{"compound": "α-Al2O3", "system": "substitutional Zr impurity at the Al site, M_tot = 0 μ_B at q = +1, M_tot = 1 μ_B at q = 0", "method": "DD-r²SCAN", "remark": "the carrier changes its orbital on the way; from an extrapolated curve; such barriers missed their lab check, and real ones can be far lower", "classical e⁻ capture barrier (CCD curve crossing, q_initial = +1) [eV]": 0.65}
{"compound": "In-Ga-O in the amorphous phase (In:Ga at. ratio 1:1)", "system": "O atom (bonded to 3 In and 1 Ga; 2.87 Å from the defect) at an O vacancy holding one H (charge +1; as H on metal; the missing O was bonded to 1 In and 2 Ga; nearest metals Ga at 1.6 Å, In at 2.2 Å, Ga at 2.8 Å, In at 3.4 Å and Ga at 3.6 Å)", "method": "LAK on r²SCAN geometries", "remark": "such values missed their lab check; a learned potential made the glass; includes a lasting rearrangement of the glass", "¹⁷O quadrupole coupling constant (C_Q) [MHz]": -2.88}
{"compound": "GaInZnO4", "space_group": "R3m", "system": "substitutional Co impurity at the In site, ordered configuration, +1 charge state, spin moment 1 μ_B", "method": "HSE06", "remark": "its small supercell probably lowers the symmetry", "minimum principal value of the onsite force-constant tensor Φ_ii of the cobalt atom [eV/Å²]": 20.3, "middle eigenvalue of the on-site force-constant matrix of Co [eV/Å²]": 27.3, "Co self-force constant along the stiffest principal axis [eV/Å²]": 27.3}
{"compound": "initially bare monoclinic HfO2(-111), then modified (O replaced by 2 Cl: 3.1 per nm²)", "system": "recoil ejection of Hf from the surface, kick along the outward normal to the Hf atom, which has 4 Hf-O and 2 Hf-Cl bonds to the surface and lies 2.33 Å below the highest atom, 1.31 nm² cell at 0 K, one trajectory after a recoil of 21.91 eV, the departing fragment being the kicked atoms with any ligands that hung on them, less any that have broken away", "method": "r²SCAN molecular dynamics", "remark": "may be off, as the trajectory didn't conserve energy well", "kinetic energy associated with the fragment's normal velocity at 123.71 fs [eV]": 1.11, "kinetic energy associated with the fragment's normal velocity at 193.58 fs [eV]": 0.36, "kinetic energy associated with the fragment's normal velocity at 243.68 fs [eV]": 1.62, "kinetic energy associated with the fragment's normal velocity at 284.27 fs [eV]": 0.85, "kinetic energy associated with the fragment's normal velocity at 380.06 fs [eV]": 0.15}
{"compound": "Ni3Al", "space_group": "Pm-3m", "system": "randomly placed interstitial O atoms, 5.8 per 100 lattice sites, begun with parallel moments", "method": "r²SCAN on PBEsol geometries", "remark": "any ferromagnetism of this host is weak, and may not be real; this functional tends to overestimate metals' moments", "site-averaged absolute magnetic moment [Bohr magnetons]": 0.24, "maximum absolute atomic magnetic moment [Bohr magnetons]": 0.70}
{"compound": "gaseous C2H5I", "system": "name: iodoethane", "method": "binary-encounter-Bethe (BEB) theory on G0W0 levels//ωB97X-D3(BJ)", "remark": "not checked against measurements", "ionization rate constant K_iz for Maxwellian electrons at T_e = 2 eV [m³/s]": 5.2e-16, "ionization rate constant K_iz for Maxwellian electrons at T_e = 3 eV [m³/s]": 3.7e-15, "ionization rate constant K_iz for Maxwellian electrons at T_e = 5 eV [m³/s]": 2.1e-14, "ionization rate constant K_iz for Maxwellian electrons at T_e = 10 eV [m³/s]": 9.4e-14}
{"compound": "monoclinic ZrO2", "space_group": "P21/c", "system": "Ce on Zr's site", "method": "DD-RSH-CAM", "remark": "less sure for a partly filled d or f shell; a charge may not be stable; not checked against measurements", "(-/2-) double acceptor level below the conduction band [eV]": 0.12}
{"compound": "otherwise H-terminated Ge(110)", "system": "band of the bend of GeH bonded to three Ge (4 modes per cell) at the reacting site after the step SiH2Cl2(g) → SiHCl2* + H* (at two bonded surface atoms (bare Ge and bare Ge)), simulation cell of 1.4 nm²", "method": "r²SCAN+rVV10", "remark": "not checked against measurements; the product may have lower forms", "infrared band strength per cell for out-of-plane polarisation [km/mol]": 2.2}
{"compound": "reaction Ru(EtCp)2* → Ru(EtCp)* + (EtCp)* on Ru(10-15) precovered with 1.2 (EtCp) per nm²", "system": "A = 1.69 nm²", "method": "harmonic transition-state theory on RPBE//rev-vdW-DF2", "remark": "an adsorbate's ring lies on the surface, and has nearly left its metal; an adsorbed state may be short-lived; the barrier may be far too high, as the path may not begin at the reactant's lowest pose; may be too fast, as any rise to the separated fragments isn't counted; the reactant is unbound in this method, so this means little", "log10 of the rate constant of the forward reaction in s⁻¹ at 200 °C": 9.1, "log10 of the rate constant of the forward reaction in s⁻¹ at 300 °C": 9.7, "log10 of the rate constant of the forward reaction in s⁻¹ at 400 °C": 10.2}
{"compound": "aqueous conversion of [GaF3(OH)(H2O)]⁻ (trigonal bipyramidal, singlet) to [GaF3(OH)]⁻ (tetrahedral, singlet)", "system": "balancing H2O in the liquid state", "method": "LC-ωPBE-D3(BJ)/SMD//B3LYP-D4 with no outer waters", "remark": "not checked against measurements", "ΔG⦵ at 25 °C [kJ/mol]": -19.1}
{"compound": "SiC", "space_group": "F-43m", "system": "in compression along [111], other stresses relaxed", "method": "r²SCAN", "remark": "on a k-mesh that may miss the band edges", "computed band-gap energy at 10% strain in compression [eV]": 0.42, "computed band-gap energy at 12% strain in compression [eV]": 0.05, "computed band-gap energy at 14% strain in compression [eV]": 0.00, "computed band-gap energy at 16% strain in compression [eV]": 0.00, "computed band-gap energy at 18% strain in compression [eV]": 0.00, "computed band-gap energy at 20% strain in compression [eV]": 0.00}
{"compound": "one C atom on free-standing graphene with a divacancy", "system": "where it lands", "method": "r²SCAN+rVV10", "remark": "bonds of the sheet break open", "distance d from the membrane midplane [Å]": 0.00, "Bader charge on C [e]": 0.10, "local magnetic moment of C (PAW sphere) [Bohr magnetons]": 0.60, "shortest distance from the guest C to the sheet's C [Å]": 1.36, "max. atomic displacement (sheet) [Å]": 0.32, "net spin magnetic moment μ_s [Bohr magnetons]": 2}
{"compound": "a-HfO2/a-InGa3Zn2O8 stack", "system": "added F atom (bonded to 1 Hf at 1.95 Å; 1.0 Å into the amorphous InGa3Zn2O8 from the interface) at an O vacancy with added 2 F (charge 0; 1.4 Å into the amorphous InGa3Zn2O8 from the interface) in a stack", "method": "HSE06 ΔSCF", "remark": "atoms' shifts narrowly missed their lab check; one small model of the interface; includes a wider rearrangement of the stack", "F 1s core-electron binding energy (CEBE) relative to E_v of amorphous InGa3Zn2O8, after one-point calibration to experiment [eV]": 681.13}
{"compound": "β-Si3N4(10-10) with 4.5 NH2/nm² and 4.5 NH/nm²", "system": "band of the rock of CH3 bonded to Si (mixed with the antisymmetric Si-C stretch of CH3 bonded to Si; motion of the slab's own bonds; the 3rd highest in wavenumber of 3 such; 2 modes per cell) at the reacting site after the step N-H* + SiMe3(NMe2) → N-SiMe3* + HNMe2, simulation cell of 1.3 nm²", "method": "rev-vdW-DF2", "remark": "not checked against measurements; the product may have lower forms; less sure, as it couples to atoms that were held", "infrared band strength per cell for out-of-plane polarisation [km/mol]": 2.7}
{"compound": "Ta2C", "space_group": "P-3m1", "system": "interstitial Rh (Rh_{i}) diffusion", "method": "PBEsol on r²SCAN geometries", "remark": "not checked against measurements", "migration barrier within the (001) plane [eV]": 3.50, "upper bound on the barrier to 3D long-range migration, E_m [eV]": 3.79, "solution energy at the highest saddle point, relative to bulk Rh [eV]": 8.42}
{"compound": "anatase TiO2", "space_group": "I41/amd", "system": "Ni on Ti's site, charge +1, spin 1/2, about Cs symmetry, nucleus: Ti with 6 O at 1.87 to 2.39 Å, 2.39 Å from the atom with the most spin", "method": "PBEsol on HSE06 geometries", "remark": "not checked against measurements; a lower, rearranged state exists", "C_Q(⁴⁷Ti) [MHz]": 28.1}